DFT results

crystal & symmetry & case & theory & remark & result \\
\hline
FrK$_{2}$H$_{3}$ (11-20) surface & No. 164 & 8.3 Å thick film & HSE03 & - & calculated band gap 2.85 eV \\
β-WB (100) surface & No. 63 & 7.9 Å thick film & r²SCAN+rVV10 & - & work function 4.93 eV \\
Zr$_{4}$Bi$_{3}$ & No. 220 & neutral v$_{Bi}$ defect, 28-site supercell & HSE06 hybrid DFT & - & density of states within about 0.4 eV of the Fermi level 0.585 states/eV per atom \\
Ni6AuAg3In2 & P3m1 & neutral In vacancy (13-fold site), 36-atom cell, from the pure elements & r2SCAN meta-GGA & - & defect formation energy 2.20 eV \\
Pt$_{3}$Ga (101) surface & No. 140 & 4.5 Å thick film & r2SCAN meta-GGA & - & surface energy 1.65 J/m² \\
IrPt$_{7}$ & No. 225 & neutral Ir$_{Pt}$ defect (next to 2 Ir and 10 Pt), Pt-rich limit, 32-atom supercell & OFR2 & doubtful: it includes the strain energy of another functional's geometry & defect formation energy -0.23 eV \\
Mg$_{3}$MnN$_{3}$ & No. 63 & neutral v$_{Mg}$ defect (5-fold site), 28-site supercell & DFT (PBEsol) & - & net spin moment of the cell 1.959 μB; largest spin moment on one atom 1.489 μB \\
H$_{2}$NiC$_{2}$N$_{4}$ & No. 58 & - & r2SCAN meta-GGA & - & largest spin moment on one atom 1.628 μB \\
MgScRhIn3 & Pmma & Ta substituting for Sc, 1 in 4 & r2SCAN meta-GGA & - & substitution energy 3.01 eV \\
HfSSe & No. 12 & two-dimensional (2D) nanosheet, thickness of 3 layers & r2SCAN meta-GGA & - & ionization potential 6.12 eV \\
Y3Sc4AlN8 & P2 & neutral N vacancy (next to 1 Al, 2 Sc and 3 Y), 32-atom cell & WC & - & calculated widest gap near the Fermi level 0.315 eV; calculated gap between filled and empty levels 0.000 eV \\
Mg$_{5}$Zn$_{2}$In & No. 69 & neutral Mg$_{i}$ defect, 32-atom supercell, referenced to the pure elements & DFT (PBEsol) & doubtful: the cell, or its vacuum, may be too small for this result & defect formation energy 0.72 eV \\
FePt$_{4}$PdP & No. 123 & neutral Pt$_{Pd}$ defect, 28-site supercell & GAM & not the ground state & density of states within about 0.4 eV of the Fermi level 0.610 states/eV per atom; spin polarisation near the Fermi level -60.06 %; net spin moment of the cell 18.52 μB; largest spin moment on one atom 3.524 μB \\
Zr$_{3}$Al$_{2}$O & No. 213 & - & r²SCAN+D3(BJ)-ATM & - & energy of formation -1.35 eV per atom \\
Cr2Co2C & C2/m & - & DFT (PBEsol) & - & lattice constant a 4.569 Å; lattice constant b 2.643 Å; lattice constant c 8.338 Å; density 7.848 g/cm³; mean distance to the nearest neighbour 2.134 Å; mean distance from Co to its 12 nearest neighbours 2.554 Å \\
SrIn$_{2}$Bi (001) surface & No. 59 & 15.2 Å thick film & r²SCAN+SOC & - & density of states within about 0.2 eV of the Fermi level 0.409 states/eV per atom \\